First-principles data

DFT (PBEsol) predicts that LiMg4Pd4GeSb3 in R3m (wavelength: 633, thickness: 10) has a contrast of the reflectance between polarisations at 633 nm of 4 points and a redness a* less yellowness b* of 17.

r2SCAN meta-GGA predicts that In3HfO6 in No. 148 has a contrast of the reflectance between polarisations at 633 nm of 1 points, a mean ε2 of the transitions between bands from 800 to 2500 nm of 4.4, a mean absorption of a small sphere in water from 700 to 1350 nm of 25.6 μm² per μm³ and a mean absorption of a small sphere in water from 400 to 700 nm of 6.2 μm² per μm³.

r2SCAN+rVV10 predicts that Li17Mg5Pd7Ge7Te4 in R3m (wavelength: 633, thickness: 10) has a contrast of the reflectance between polarisations at 633 nm of 35 points and a redness a* less yellowness b* of 51.

r2SCAN+rVV10 predicts that Ba6SrBi3F8 in P4/mmm has a contrast of the reflectance between polarisations at 633 nm of 56 points, a mean ε2 of the transitions between bands from 800 to 2500 nm of 0.0, a mean absorption of a small sphere in water from 700 to 1350 nm of 37.5 μm² per μm³ and a mean absorption of a small sphere in water from 400 to 700 nm of 3.2 μm² per μm³.